Computed values

Task: estimate the DD-RSH-CAM result for manganese in an interstitial position (Mn_i) in zinc-blende AlSb (remark: the guest may have taken a host atom's site; this charge state isn't settled).
Answer: nearest-neighbour Mn–Al distance, charge state -1 2.61 angstrom